Computed values

RhPt5 (C2/m), +3.6% uniaxial strain along [100]; rVV10; near-Fermi-level density of states (DOS, window half-width ≈ 0.2 eV) 1.893 states/eV per atom
SrCaPt2Cd (Imm2); SCAN+rVV10; near-Fermi-level density of states (DOS, window half-width ≈ 0.2 eV) 0.417 states/eV per atom
CdPtSn2O6 (Cmmm); BLYP; near-Fermi-level density of states (DOS, window half-width ≈ 0.2 eV) 0.101 states/eV per atom
YZrAg2 (Amm2); DFT-LDA; near-Fermi-level density of states (DOS, window half-width ≈ 0.2 eV) 1.258 states/eV per atom; mean Fermi speed 1.976 10⁵ m/s
Ti3Ir (Immm); vdW-DF2; near-Fermi-level density of states (DOS, window half-width ≈ 0.2 eV) 1.212 states/eV per atom; mean Fermi speed 2.537 10⁵ m/s
MgScCu2 (Fm-3m); HSE06 hybrid DFT; near-Fermi-level density of states (DOS, window half-width ≈ 0.2 eV) 0.526 states/eV per atom; mean Fermi speed 6.405 10⁵ m/s
Rh3Zn2Sb (P-3m1), +3% uniaxial strain along [11-20]; GGA-PBEsol; near-Fermi-level density of states (DOS, window half-width ≈ 0.2 eV) 0.546 states/eV per atom; σ_uniaxial (tensile > 0) 5.275 GPa
TiMo2Sn (Ama2); HSE06 hybrid DFT; near-Fermi-level density of states (DOS, window half-width ≈ 0.2 eV) 0.288 states/eV per atom